Computed values

formula  method  remark  n(1550 nm)
amorphous Ge32Te38Se30  r2SCAN with HSE06's shift  a learned potential made the glass  3.346
non-crystalline Ge₀.₁₅Si₀.₂₄Sb₀.₁Se₀.₅₁  r2SCAN with HSE06's shift  a learned potential made the glass  2.796
non-crystalline Ge₀.₃As₀.₂₉Te₀.₂₉Se₀.₁₂  r2SCAN with HSE06's shift  a learned potential made the glass  4.024
non-crystalline Ge₀.₄₅Te₀.₁₉Se₀.₃₆  r2SCAN with HSE06's shift  a learned potential made the glass  3.616
non-crystalline Ge₀.₄₅Te₀.₁₇Se₀.₃₈  r2SCAN with HSE06's shift  a learned potential made the glass  3.558
non-crystalline Si₀.₄₅Se₀.₅₅  r2SCAN with HSE06's shift  a learned potential made the glass  2.320
non-crystalline Ga₀.₁₁Se₀.₈₉  r2SCAN with HSE06's shift  a learned potential made the glass  2.740
non-crystalline Ge₀.₁₆Se₀.₅₄S₀.₃  r2SCAN with HSE06's shift  a learned potential made the glass  2.286
amorphous Ge38Si25Se37  r2SCAN with HSE06's shift  a learned potential made the glass  3.393
non-crystalline Ga₀.₀₈Ge₀.₂₆Te₀.₆₆  r2SCAN with HSE06's shift  a learned potential made the glass  4.233
non-crystalline In₀.₀₈Ga₀.₀₅Te₀.₈₇  r2SCAN with HSE06's shift  a learned potential made the glass  4.669
non-crystalline Ge₀.₄Te₀.₃₄Se₀.₂₆  r2SCAN with HSE06's shift  a learned potential made the glass  3.741
amorphous As49Ge19S32  r2SCAN with HSE06's shift  a learned potential made the glass  3.119
non-crystalline Ge₀.₃₇Te₀.₂₆Se₀.₃₇  r2SCAN with HSE06's shift  a learned potential made the glass  3.353
non-crystalline As₀.₁₇Se₀.₈₃  r2SCAN with HSE06's shift  a learned potential made the glass  2.740
amorphous Sb57Ge13Te30  r2SCAN with HSE06's shift  a learned potential made the glass  5.779
non-crystalline Ge₀.₄₃Te₀.₅₇  r2SCAN with HSE06's shift  a learned potential made the glass  4.724
non-crystalline Si₀.₃₂Sb₀.₃Te₀.₃₈  r2SCAN with HSE06's shift  a learned potential made the glass  4.261
non-crystalline Ge₀.₂₆Sb₀.₁₂Se₀.₄₃S₀.₁₉  r2SCAN with HSE06's shift  a learned potential made the glass  2.711
non-crystalline Ge₀.₁₅As₀.₂₂Te₀.₂₄Se₀.₃₉  r2SCAN with HSE06's shift  a learned potential made the glass  3.173
amorphous As45Te37Se18  r2SCAN with HSE06's shift  a learned potential made the glass  3.833
non-crystalline Si₀.₀₆As₀.₀₆Sb₀.₃₁Se₀.₅₇  r2SCAN with HSE06's shift  a learned potential made the glass  3.020
non-crystalline Ge₀.₀₅Si₀.₂₈Te₀.₂₁Se₀.₄₆  r2SCAN with HSE06's shift  a learned potential made the glass  2.413
non-crystalline Si₀.₂₆Te₀.₇₄  r2SCAN with HSE06's shift  a learned potential made the glass  3.338